Computed values

Task: estimate the r²SCAN result for the Ga_Si defect in amorphous silicon-oxygen (33.3 at.% Si and 66.7 at.% O) (mean over sites) (remark: the same calculation in HSE06 failed its lab check; a learned potential made the glass).
Answer: (0/−) defect level above the top of the valence band 0.98 eV and (−/2−) defect level above the top of the valence band 7.76 eV

Task: estimate the r²SCAN result for the Zn_Ga defect in amorphous gallium-oxygen (40 at.% Ga and 60 at.% O) (mean over sites) (remark: the same calculation in HSE06 failed its lab check; a learned potential made the glass).
Answer: (0/−) defect level above the top of the valence band 0.47 eV

Task: estimate the r²SCAN+rVV10 result for a-Zn₀.₅Ge₀.₂₈W₀.₁₇Al₀.₀₅Ox (remark: a learned potential made the glass).
Answer: average Born effective charge of Al 3.05 e, average Born effective charge of Ge 3.42 e, average Born effective charge of O -1.85 e, average Born effective charge of W 4.82 e and average Born effective charge of Zn 2.23 e

Task: estimate the r²SCAN result for a-B₀.₄₂₇C₀.₃₄₈N₀.₂₂₅:H (11 at.% H, mass density 3.148 g cm⁻³) (remark: a learned potential made the glass).
Answer: static dielectric constant ε_0 9.298

Task: estimate the HSE result for a-Si₀.₆₄Mg₀.₃₆Ox (remark: a learned potential made the glass).
Answer: theoretical bandgap energy with band tails included 5.631 eV

Task: estimate the r²SCAN+rVV10 result for amorphous indium gallium zinc oxide (In₀.₆₁Ga₀.₃₂Zn₀.₀₇O₁.₄₆₅) (remark: a learned potential made the glass).
Answer: specific heat capacity in the harmonic approximation at 100 K 0.179 J/g·K, specific heat capacity in the harmonic approximation at 150 K 0.259 J/g·K, specific heat capacity in the harmonic approximation at 200 K 0.320 J/g·K, specific heat capacity in the harmonic approximation at 250 K 0.365 J/g·K, specific heat capacity in the harmonic approximation at 300 K 0.398 J/g·K and specific heat capacity in the harmonic approximation at 400 K 0.439 J/g·K

Task: estimate the r²SCAN+rVV10 result for a-Ge–Sb–Te–S (25 at.% Ge, 5 at.% Sb, 53 at.% Te and 17 at.% S) (remark: a learned potential made the glass; this method failed its lab check; its conductivities tend to be low).
Answer: vibrational thermal conductivity at 600 K in the Allen–Feldman model 0.128 W/mK

Q: What does r²SCAN+rVV10 give for a-Ge–Te–Se–S (18 at.% Ge, 27 at.% Te, 29 at.% Se and 26 at.% S) (remark: a learned potential made the glass)?
A: The specific heat capacity in the harmonic approximation at 500 K is 0.308 J/g·K and the specific heat capacity in the harmonic approximation at 600 K is 0.311 J/g·K.